| formula | symmetry | functional | absolute value of the piezoelectric charge constant d_33 along the c axis [pC/N] |
|---|---|---|---|
| Na2CuSbCl6 | R3 | r²SCAN+rVV10, for one domain at 0 K | 16.3 |
| Ba3TiO5 | Amm2 | r²SCAN, for one domain at 0 K | 22.5 |
| Zn3In2O6 | R3m | r²SCAN, for one domain at 0 K | 3.9 |
| ordered Sc0.5Ga0.5N | Pmc21 | r²SCAN+rVV10, for one domain at 0 K | 37.0 |
| BaSnGe3O9 | P-6c2 | r²SCAN, for one domain at 0 K | 0.0 |
| K4AgCl5 | I4 | r²SCAN+rVV10, for one domain at 0 K | 7.7 |
| Ca2MgGaN3 | Cm | r²SCAN, for one domain at 0 K | 0.9 |
| Er3CuSiS7 | P63 | r²SCAN+rVV10, for one domain at 0 K | 31.7 |
| BaGaO(BO3) | P3 | r²SCAN, for one domain at 0 K | 50.8 |
| Li2BeCl4 | I-42m | r²SCAN, for one domain at 0 K | 0.0 |
| NaTaO2 | R3m | r²SCAN, for one domain at 0 K | 0.2 |
| molybdenum trioxide | P31m | r²SCAN, for one domain at 0 K | 45.4 |
| LiDyTi2O6 | Pmc21 | r²SCAN, for one domain at 0 K | 18.3 |
| Ba2BiO2(AsO4) | Cmc21 | PBEsol, for one domain at 0 K | 2.4 |
| potassium plumbate | Cmc21 | r²SCAN, for one domain at 0 K | 5.3 |
| Li3VS4 | I-42m | r²SCAN, for one domain at 0 K | 0.0 |